DFT-LDA predicts that trigonal GeSSe5Sn2 [P3m1, no. 156] (+3.6% shear strain between [11-20] and [1-100]) has a wavenumber of the lowest-lying optical phonon at the Brillouin zone centre (negative if imaginary) of 19.71 1/cm.
hybrid DFT (HSE06) predicts that rhombohedral BaCuIrNi [R3m, no. 160] (+1.6% biaxial strain in the (0001) plane) has a mean atomic volume of 21.5 A^3/atom.
r2SCAN+SOC predicts that tetragonal AgCo2Ni3 [P4/mmm, no. 123] has a N(E) within ~0.2 eV of EF of 0.837 states/eV per atom, a max. atomic spin moment ms of 2.013 Bohr magnetons and a maximum on-site orbital magnetic moment (absolute value) of 0.080 Bohr magnetons.
DFT (PBEsol) predicts that rhombohedral CGeV2 [R3m, no. 160] has a longitudinal wave velocity of the polycrystalline aggregate of 7.292 km/s, a polycrystalline shear wave velocity of 4.159 km/s and a θD from elastic constants of 610.0 K.
rev-vdW-DF2 gives rhombohedral HfSe2 [R-3m, no. 166] a mean atomic volume of 25.9 A^3/atom.
DFT (r2SCAN) predicts that orthorhombic CaF6Pb2 [Immm, no. 71] has a ΔHf of -3.11 eV per atom.
DFT (PBEsol) gives RbNaTiO3 [Cmcm] a ΔHf of -2.49 eV per atom.
PET-OMat-S (machine-learned potential) predicts that tetragonal CeCoGe2Ir [I-4m2, no. 119] has a wavenumber of the lowest-lying optical phonon at the Brillouin zone centre (negative if imaginary) of 106.3 1/cm.
SevenNet-0 (machine-learned potential) predicts that monoclinic InO4W [P21/c, no. 14] (-3.6% uniaxial strain along [100], other dimensions held) has a wavenumber of the lowest-lying optical phonon at the Brillouin zone centre (negative if imaginary) of -228.4 1/cm.
DFT (PBEsol) predicts that phi-AgIn2 (-2% biaxial strain in the (001) plane) has a N(E) within ~0.2 eV of EF of 0.370 states/eV per atom and an average in-plane stress (σxx + σyy)/2 (tensile > 0) of -2.401 GPa.
SCAN gives tetragonal C2Mn2Sr [I4/mmm, no. 139] a magnetic moment of 0.82 μB per atom.
DFT (PBEsol) predicts that hexagonal Al3RuW2 [P63/mmc, no. 194] has a N(E) within ~0.4 eV of EF of 0.483 states/eV per atom, a Voigt–Reuss–Hill shear modulus of 123.6 GPa, a Young's modulus (Voigt–Reuss–Hill average) of 310.6 GPa, a c11 of 362.8 GPa, a c12 of 115.2 GPa and a c13 of 137.5 GPa.